DFT results

- Y2Au2Sn (P42/mnm), r2SCAN structure: DFT (PBEsol) product ρλ of resistivity and mean free path (constant mean free path, along a) 39.4 ×10⁻¹⁶ Ω m², product ρλ of resistivity and mean free path (constant mean free path, along c) 15.2 ×10⁻¹⁶ Ω m², product ρλ of resistivity and mean free path (constant mean free path, from the conductivity's mean over directions) 25.8 ×10⁻¹⁶ Ω m²